titanium at a Σ5 coincidence-site-lattice symmetric tilt boundary in fcc Al, (310) plane and [001] tilt axis, on Al sites, solute coverage 0.99 atoms/nm² by r2SCAN (remark: the solute's site lies off the boundary plane) => closest Ti-Al approach 2.73 Å, Δδn (normal expansion, relative to clean GB) 0.01 Å